r²SCAN gives Au1 Bi1 Pd2(1 0 0) in Fm-3m (terminated by AuBi over 2 Pd) a work function of 4.14 eV. r²SCAN predicts that C6 Hf1 Zr5(1 3 1) in C2/m (terminated by C6 Hf1 Zr5 over C6 Hf1 Zr5) has a work function of 4.06 eV. r²SCAN predicts that the (211) surface of Ir5Sn7 in I4mm (ending in half a plane of Sn over IrSn2) has a work function of 4.55 eV. r²SCAN predicts that B1 Pt2(10-10) in P63/mmc (terminated by B1 Pt2 over B1 Pt2) has a work function of 5.43 eV. r²SCAN gives Au2 Si2 Y1(1 0 3) in I4/mmm (terminated by Au over Si) a work function of 4.44 eV. r²SCAN gives B2 Ru5 Ta3(2 1 0) in P4/mbm (terminated by Ta over Ta and TaRu3) a work function of 4.61 eV. r²SCAN gives Mg1 Ti1 Zr2(0 0 1) in P4/mmm (terminated by Mg over Zr) a work function of 3.49 eV. r²SCAN gives Co2 In5 Zr4(1 0 0) in P2/m (terminated by half a layer of In over In and Zr) a work function of 4.48 eV. r²SCAN gives Ag1 Ca2 Pd2(1 0 1) in Immm (terminated by Ca over 2 Pd) a work function of 2.49 eV. r²SCAN gives Cu1 Nd1 Si1(10-10) in P63/mmc (terminated by half a layer of Nd over CuSi) a work function of 2.00 eV. r²SCAN gives the (001) surface of Sr2Pd3CuSn4 in P-4m2 (ending in Sr over Sn) a work function of 1.97 eV. r²SCAN predicts that C2 Cr1 Sc1(0001) in P63/mmc (terminated by Sc over C) has a work function of 3.73 eV. r²SCAN gives the (10-11) surface of W6Fe7 in R-3m (ending in half a plane of W over 2 Fe) a work function of 4.35 eV. r²SCAN predicts that Hf1 N4 Ti4(1 0 1) in I4/m (terminated by Ti over N and Ti) has a work function of 3.34 eV. r²SCAN predicts that the (101) surface of CrAu4 in I4/m (ending in half a plane of Cr over Au) has a work function of 4.35 eV. r²SCAN gives the (111) surface of CdO in F-43m (ending in Cd over O) a work function of 2.95 eV. r²SCAN gives Au2 V3(1 0 1) in I4/mmm (terminated by Au over V) a work function of 4.15 eV. r²SCAN predicts that Pu2C3-type diyttrium tricarbide(1 1 0) (terminated by half a layer of C over C) has a work function of 3.47 eV. r²SCAN gives Dy1 Mn12(1 0 1) in I-4m2 (terminated by Mn over DyMn2) a work function of 3.79 eV. r²SCAN+rVV10 gives the (10-12) surface of La3P2Te in P-3m1 (ending in La over LaP2Te) a work function of 2.89 eV. r²SCAN gives In12 Sc1 Y3(0 0 1) in P4/mmm (terminated by YIn over 2 In, YIn, 2 In and YIn) a work function of 3.31 eV. r²SCAN+rVV10 gives Cd1 Cu2 Ge1 Te4(1 1 0) in I-42m (terminated by CdGeTe2 over Te) a work function of 5.20 eV. r²SCAN predicts that strontium chromium rhenium oxide(1 1 1) in Fm-3m (terminated by SrO3 over Re) has a work function of 2.82 eV. r²SCAN predicts that Mg2 Pt1 Y1(0 0 1) in Cmcm (terminated by Mg over YPt) has a work function of 3.20 eV.